Calculated properties

## wurtzite GaN co-doped with Sr (8.33% of cation sites) and Hf (8.33% of cation sites), zero pressure, one Ga₄₀Sr₄Hf₄N₄₈ SQS
r²SCAN+rVV10 results
mean BEC of Ga perpendicular to c: 2.68 e
mean Born effective charge of gallium parallel to the c axis: 2.80 e
mean BEC of Sr perpendicular to c: 2.30 e
mean Born effective charge of strontium parallel to the c axis: 2.49 e
mean BEC of Hf perpendicular to c: 3.59 e
mean Born effective charge of hafnium parallel to the c axis: 4.22 e